| Crystal | Space group | System | Functional | Work function [eV] |
|---|---|---|---|---|
| PtBa | P6_3/mmc | (10-10) surface | r2SCAN+rVV10 | 1.98 |